Simulation summary

tetragonal AuCuGa2Te4 (I-42m) | HSE06 | calculated band gap: 0.35 eV
monoclinic CdHg3Se2STe (Cm) | HSE12 | calculated band gap: 0.49 eV
rhombohedral GaAl3BAs5 (R3m), -2.25% biaxial strain in the (0001) plane | RS-DDH | calculated band gap: 0.93 eV
tetragonal MgIn2GeN4 (I-42m) | HISS | calculated band gap: 2.86 eV